{"formula": "(010) BiCd2Ag3O6 surface", "sg": "C2/m", "case": "5.1 Å thick film", "xc": "DFT-HSE06", "remark": "doubtful: this k-mesh is coarse for a metal", "electron affinity [eV]": 4.4}